DFT results

compound & space group & system & method & density of states within about 0.2 eV of the Fermi energy [states/eV per atom] \\
\hline
ReMoS$_{4}$ & Pm, #6 & uniaxial [100] strain of -0.5% & DFT (LDA) & 0.509 \\